SnMgSr (Pnma), (010) facet, 7.3 Å film; r2SCAN; IP: 3.59 eV
MoNbS2Se2, substitutional Te impurity at the S site (Te_{S}) (next to 1 Mo and 2 Nb) in a sheet, 1 in 12; GFN1-xTB (tight binding); DOS within ~0.4 eV of E_F: 0.616 states/eV per atom
Co9MoWTa (R3m), substitutional Zr impurity at the Ta site (Zr_{Ta}), 1 in 4; r2SCAN; DOS within ~0.4 eV of E_F: 0.839 states/eV per atom
Sn2Ag8Mg (C2/m); r2SCAN; a-axis length: 15.41 Å; b: 4.144 Å; cell length c: 6.648 Å; theoretical density: 9.124 g/cm^3; mean nearest-neighbour distance: 2.885 Å; conventional-cell β: 105.3 degrees
IrK2Cl2Br4 (C2/m), (001) facet, 11.7 Å film; r2SCAN; surface energy σ: 0.09 J/m²
AlBaLiF6 (P312), neutral vacancy on the F sublattice (V_{F}), 27-atom cell; HSE06; theoretical largest gap near E_F: 6.240 eV; theoretical highest occupied to lowest unoccupied eigenvalue gap: 1.541 eV; total magnetic moment per cell: 1 μB; maximum local spin moment: 0.042 μB
Zn6STe5 (Pm), neutral interstitial Zn (Zn_{i}), 24-atom cell, from the pure elements; r2SCAN; defect formation enthalpy ΔH_f: 2.53 eV
Na2PtI6 (R-3), sheet, 1 layer; HLE17; electron affinity: 6.33 eV